DFT results

Na2FeTeO6 (space group R3) | r2SCAN+U | theoretical density 4.41 g cm⁻³ | decomposition energy (negative if stable) 16 meV/atom
monoclinic CaP2N4 (space group P21, monoclinic) | r2SCAN | formation energy -1.0 eV/atom
Cu3Au-type Zr3In | a learned potential, Reuss's bound at 300 K, on a structure that the potential relaxed and DFT didn't | KR (300 K, MLIP) 101.8 GPa
gamma-manganese oxyhydroxide | r2SCAN+rVV10 | G-modulus 73 GPa | elastic modulus 181 GPa
triclinic B5Se9Cl3 (space group P1, triclinic) | r2SCAN+rVV10 | V/N 25 Å³ per atom
hexagonal ytterbium(II) chloride (space group P63mc, hexagonal) | r2SCAN+rVV10 | formation energy -2.7 eV/atom [experiment: YbCl2 (Pbca): formation enthalpy = -800 kJ/mol (298 K)]
hexagonal KAcPoTe (space group P-6m2, hexagonal) | PBEsol, at 300 K with vibrations | PBEsol volume at 300 K including vibrational effects 42.93 Å³ per atom
cubic TaCoOsGe (space group F-43m, cubic) | r2SCAN | magnetic moment 0.5 μB per atom
orthorhombic Cs2NaLaP2 (space group Ibam, orthorhombic) | r2SCAN | V/N 36 Å³ per atom
Cu3BrCl2 (space group P3m1) | r2SCAN+rVV10 | B0 58 GPa
tetragonal calcium borohydride (space group P-4m2, tetragonal) | r2SCAN | V/N 9 Å³ per atom
hexagonal ScNi2As (space group P63/mmc, hexagonal) | r2SCAN | theoretical density 7.02 g cm⁻³ | decomposition energy (negative if stable) 129 meV/atom | cohesive energy per atom 4.74 eV/atom | Fermi-level density of states 0.45 per eV per atom
KLuPo2 (space group P63/mmc) | HSE06 | theoretical Eg 1.8 eV
monoclinic KNaMn2O4 (space group P21/m, monoclinic) | r2SCAN+rVV10 | magnetic moment 0.0 μB per atom
tetragonal Li2CuInAs2 (space group I-42d, tetragonal) | r2SCAN+rVV10 | magnetic moment 0.0 μB per atom
orthorhombic La3Sn2Si (space group Cmcm, orthorhombic) | r2SCAN | theoretical density 6.24 g cm⁻³ | decomposition energy (negative if stable) 42 meV/atom | cohesive energy per atom 4.67 eV/atom | Fermi-level density of states 0.63 per eV per atom
trigonal La2S (space group P-3m1, trigonal) | PBE | formation energy -1.3 eV/atom
hexagonal ScBeSi (space group P63/mmc, hexagonal) | r2SCAN | V/N 15 Å³ per atom
orthorhombic YMn2GeC (space group Cmcm, orthorhombic) | r2SCAN | formation energy -0.5 eV/atom
monoclinic KCuFeS2 (space group Cm, monoclinic) | r2SCAN | theoretical Eg^dir 0.77 eV
LiPt2P (space group Fm-3m) | r2SCAN | formation energy -0.4 eV/atom
tetragonal Mg2Ti2NbN5 (space group I41/a, tetragonal) | r2SCAN | magnetic moment 0.0 μB per atom
hexagonal RbLuTe2 (space group P63/mmc, hexagonal) | r2SCAN | theoretical density 5.85 g cm⁻³ | decomposition energy (negative if stable) 20 meV/atom | cohesive energy per atom 3.95 eV/atom
hexagonal KAs4O6Cl (space group P6/mmm, hexagonal) | DD-r2SCANH with spin-orbit coupling | excess of the smallest direct bandgap over the fundamental bandgap at the DD-r2SCANH level 0.14 eV